First-principles data

| crystal | space group | method | result |
|---|---|---|---|
| Co<sub>4</sub>NiCu<sub>2</sub> | R3m | MACE-MPA-0 (machine-learned potential) | shear modulus (VRH average) 88.22 GPa; Young's modulus (Voigt–Reuss–Hill average) 228.7 GPa; C<sub>11</sub> 343.0 GPa; C<sub>12</sub> 140.9 GPa; C<sub>13</sub> 94.13 GPa; C<sub>33</sub> 339.0 GPa |
| AgLaO<sub>2</sub> | R-3m | HSE06 | shear modulus (VRH average) 26.49 GPa; Young's modulus (Voigt–Reuss–Hill average) 72.89 GPa; C<sub>11</sub> 154.0 GPa; C<sub>12</sub> 61.69 GPa; C<sub>13</sub> 65.33 GPa; C<sub>33</sub> 191.7 GPa |
| iron monophosphide (FeP) | C2/m | PET-OMat-S (machine-learned potential) | shear modulus (VRH average) 72.06 GPa; Young's modulus (Voigt–Reuss–Hill average) 192.3 GPa; ν<sub>H</sub> 0.334; v<sub>L</sub> (polycrystal) 6.807 km s⁻¹; transverse sound velocity v<sub>t</sub> of the polycrystalline aggregate 3.396 km s⁻¹; Debye temperature Θ<sub>D</sub> from the average sound velocity 502.1 K |
| Mo<sub>2</sub>GaC | R3m | SevenNet-l3i5 (machine-learned potential) | shear modulus (VRH average) 50.10 GPa; Young's modulus (Voigt–Reuss–Hill average) 136.9 GPa; C<sub>11</sub> 221.7 GPa; C<sub>12</sub> 119.7 GPa; C<sub>13</sub> 152.0 GPa; C<sub>33</sub> 263.6 GPa |
| BaPtPdAl<sub>2</sub> | Cmme | MACE-MPA-0 (machine-learned potential) | shear modulus (VRH average) 27.51 GPa; Young's modulus (Voigt–Reuss–Hill average) 73.13 GPa; C<sub>11</sub> 112.9 GPa; C<sub>12</sub> 41.36 GPa; C<sub>13</sub> 60.41 GPa; C<sub>33</sub> 92.23 GPa |
| SrCo<sub>2</sub>GeP | I4mm | PET-OMat-S (machine-learned potential) | shear modulus (VRH average) 38.47 GPa; Young's modulus (Voigt–Reuss–Hill average) 97.97 GPa; C<sub>11</sub> 156.2 GPa; C<sub>12</sub> 40.48 GPa; C<sub>13</sub> 60.46 GPa; C<sub>33</sub> 67.05 GPa |
| TaAu<sub>5</sub> | P-62m | PET-OMAD-S (machine-learned potential) | shear modulus (VRH average) 56.14 GPa; Young's modulus (Voigt–Reuss–Hill average) 153.2 GPa; C<sub>11</sub> 280.1 GPa; C<sub>12</sub> 158.6 GPa; C<sub>13</sub> 134.6 GPa; C<sub>33</sub> 282.6 GPa |
| Ba3SiO5 | P-43m | PBEsol+D4 | shear modulus (VRH average) 31.51 GPa; Young's modulus (Voigt–Reuss–Hill average) 84.10 GPa; C<sub>11</sub> 117.2 GPa; C<sub>12</sub> 68.35 GPa; C<sub>44</sub> 37.37 GPa; ν<sub>H</sub> 0.334 |